Simulation summary

r2SCAN on HSE06 geometries predicts that a N interstitial defect in zinc oxide (charge 0, spin 1/2, about Cs symmetry, nucleus: O with 4 Zn at 1.96 to 1.97 Å, 3.21 Å from the atom with the most spin, mean of 2 alike) has a N↑ − N↓ in the atom's Voronoi cell of 0.004 electrons.
optB88-vdW//rev-vdW-DF2 gives scission of SiH₃CH₃* into CH₃* and SiH₃* on Si-terminated MoSi₂ (112) in its tetragonal form, precovered with 6.5 Br atoms per nm² (A = 1.24 nm²) (remark: the same calculation in rev-vdW-DF2 missed its lab check on clean surfaces' barriers; the surface itself rearranges; the layer has a lower arrangement that the search missed; the layer rearranges into a higher form than its reference, and a lower one may exist) an activation energy from the adsorbed reactant of 2.48 eV.
r2SCAN+rVV10 gives a surface Si atom (bonded to 3 Co and 2 Si, and to Cl and W of the adsorbate; 0.1 Å above the adsorbate-free surface's top heavy atom) beside reacted WOCl4 (split into Cl2OW (on Co and Si), Cl (on Si) and Cl (on Co and Si)) on bare CoSi₂(111) slab whose topmost trilayer is Si–Co–Si (adsorption density 0.91 nm⁻²) (remark: other products may be lower) a length of the shortest silicon–cobalt bond of 2.23 Å, a largest bonded Si–Co distance of 2.36 Å, a shortest Si–Si bond of 2.57 Å, a length of the longest silicon–silicon bond of 2.61 Å, an interatomic distance of the Si-Cl bond (substrate to adsorbate) of 2.20 Å and an interatomic distance of the Si-W bond (substrate to adsorbate) of 2.44 Å.
HSE06 on r2SCAN geometries predicts that an O atom (bonded to 2 In and 2 Zn; 3.48 Å from the defect) at an O vacancy holding one H (charge -1; as H on metal; the missing O was bonded to 2 In and 2 Zn; nearest metals Zn at 1.8 Å, In at 1.9 Å, In at 1.9 Å, Zn at 2.5 Å and Zn at 3.1 Å) in a-InGaZnO (In:Ga:Zn = 5:1:6) (remark: such values missed their lab check; a learned potential made the glass; the structure isn't a minimum in HSE06; metals trap two of the electrons, and in HSE06 such forms are almost never as stable as charge +1) has a ¹⁷O QCC (C_Q) of 3.09 MHz.